Q: What does PBE give for PdNiAuAg (Cm)?
A: The lattice constant a is 9.379 Å, the lattice constant b is 2.833 Å, the lattice constant c is 4.787 Å and the β of the conventional cell is 102.8 °.

Task: estimate the PBEsol result for a Si-for-Al substitution (site 2 of 2) in InGaAl2O6 (R3) (1/8 substitution).
Answer: lattice constant a 5.038 Å, lattice constant c 13.26 Å, mean distance from the doped site to its 6 nearest neighbours 1.839 Å and change in volume per atom 0.044 %